Simulation summary

Formula & Space group & Case & Functional & Remark & Result \\
\hline
Ti$_{3}$W$_{3}$Al$_{2}$ intermetallic & R32, rhombohedral & - & EAM (force field) & - & compression modulus 180 GPa \\
Ra2IBr7 & P1 & - & r2SCAN meta-GGA & - & mean nearest-neighbour (NN) separation for bromine 2.822 Å \\
monoclinic Ba$_{2}$BiTaO$_{6}$ & - & tantalum-site germanium ($\mathrm{Ge_{Ta}}$), 1 in 4 & vdW-DF-C09 & doubtful: it includes the strain energy of another functional's geometry & substitutional energy 6.58 eV \\
niobium indium sulfide Nb$_{6}$InS$_{8}$ & P3, trigonal & sulfur-site selenium ($\mathrm{Se_{S}}$) (site 4 of 4), 6.25% Se & DFT (PBEsol) & - & lattice constant a 9.571 Å; cell length c 3.344 Å; avg. dopant–NN distance (4 neighbors) 2.614 Å; relative change in mean atomic volume 0.611 % \\
magnesium tantalum germanide MgTaGe & P4/nmm, tetragonal & (100) surface plane, 11.9 Å film & r2SCAN meta-GGA & - & surface energy σ 1.76 J/m2 \\
cesium zinc tin telluride Cs$_{2}$ZnSnTe$_{4}$ & I$\bar{4}$2m, tetragonal & - & DFT (PBEsol) & - & ΔH$_{f}$ -0.63 eV atom⁻¹ \\
hafnium titanium chromium nitride Hf$_{2}$TiCrN$_{4}$ & I$\bar{4}$m2, tetragonal & (100) surface plane, 8.8 Å film & r2SCAN+rVV10 & - & magnetic moment per atom 0.41 Bohr magnetons per atom \\
Fe2B3 & P63/mmc & Ni substituting for Fe, 25% Ni & HISS & - & DOS within ~0.4 eV of E$_{F}$ 0.187 states/eV per atom \\
silver copper tin antimonide Ag$_{11}$CuSn$_{3}$Sb & Pmm2, orthorhombic & - & DFT-LDA & - & DOS within ~0.4 eV of E$_{F}$ 0.265 states/eV per atom \\
KRuTeO$_{6}$ (11$\bar{2}$0) surface & P312, trigonal & 7.8 Å film & HSE06 hybrid DFT & not the ground state & ionization energy 7.10 eV \\
Cr2Sn3Si & C2 & - & DFT (PBEsol) & not the ground state & magnetic moment per atom 0.66 Bohr magnetons per atom \\
tungsten cobalt germanide WCoGe & P$\bar{6}$2m, hexagonal & (10$\bar{1}$0) surface plane, 5.2 Å film & HSE06 hybrid DFT & - & calculated energy gap 0.00 eV \\
Nb2Mo16C9 & Cm & far pair & PET-OMat-S (machine-learned potential) & - & pair interaction energy (negative = attractive) 0.015 eV \\
CaMgY$_{2}$ intermetallic & - & (110) thin film, about 8 Å thick (on the ordered crystal's own axes) & DFT (PBEsol) & - & WF 3.09 eV \\
Ni$_{6}$CuIn$_{5}$ intermetallic & P$\bar{6}$m2, hexagonal & indium-site gallium ($\mathrm{Ga_{In}}$) (site 2 of 4), 1 in 15 & DFT-LDA & doubtful: it includes the strain energy of another functional's geometry & substitutional energy -0.44 eV \\
VZnHgGa & Pmmm & - & r2SCAN meta-GGA & - & DOS within ~0.4 eV of E$_{F}$ 0.454 states/eV per atom; modulus of rigidity (Hill average) 59.11 GPa; VRH Young's modulus 153.1 GPa; ΔE$_{mix}$ vs. P4/mmm VZn$_{2}$Ga and P4/mmm VHg$_{2}$Ga 20.30 meV per atom; VRH Poisson's ratio 0.295; longitudinal wave velocity of the polycrystalline aggregate 4.452 km s⁻¹ \\